Computed values

| formula | case | functional | remark | result |
|---|---|---|---|---|
| amorphous HfO2 with 6.7×10¹⁴ OH/cm² | tetrakis(dimethylamido)hafnium adsorbed on a full inhibitor layer of dichlorodimethylsilane (bound by SiMe2Cl2 + H* → SiC2H6Cl* + HCl; 3.3 per nm²), less one molecule per cell,, cell footprint 1.19 nm² | r2SCAN+rVV10 | one patch of a glass that a learned potential made | minimum adsorbate–surface H–H distance 2.10 Å; precursor Hf height relative to the top of the undisturbed layer (highest heavy atom) 1.8 Å; net Bader charge on the adsorbed molecule 0.01 e |
| amorphous Al2O3 with 7.2×10¹⁴ OH/cm² | MoCl5 adsorbed on a full inhibitor layer of FC6H4NH2 (bound by FC6H4NH2 + OH* → C6H5NF* + H2O; 3.6 per nm²), less one molecule per cell,, cell footprint 1.11 nm² | transition-state theory on optB88-vdW//r2SCAN+rVV10 | not checked against measurements; one patch of a glass that a learned potential made; the slab has a lower form; with estimated vibrations | Arrhenius activation energy E_a,des for desorption of the intact molecule, T = 400 °C 1.16 eV; log10 of the first-order rate constant for molecular desorption in s⁻¹ at 250 °C 7.9; log10 of the first-order rate constant for molecular desorption in s⁻¹ at 400 °C 10.4; log10 of the first-order rate constant for molecular desorption in s⁻¹ at 550 °C 12.0 |